We ran PBEsol ΔSCF on HSE06 geometries on a Si atom (bonded to 3 O at 1.62 to 1.63 Å and 1 Si at 2.48 Å; 1.2 Å from the defect's centre; 4.9 Å into the amorphous SiO2 from the interface) at an O vacancy (charge 0; 3.9 Å into the amorphous SiO2 from the interface) in a stack of SiO2/Si(001) interface (remark: atoms' shifts narrowly missed their lab check; one small model of the interface; the frozen core made Si's shifts 12% too large in test molecules; includes this model's interface dipole) and found that its binding-energy shift of the Si 2p photoemission line from its mean position in the defect-free Si interior is 3.17 eV, its Si 2p core-level shift in the initial-state approximation, relative to the average for atoms inside the silicon in the absence of the defect is 1.36 eV and its final-state relaxation part of the Si 2p chemical shift vs. the average line inside defect-free silicon is 1.81 eV.